DFT results

LDA gives CdZnIn₄O₈ (space group F4̄3m, #216) an electron effective mass of 0.16 electron masses.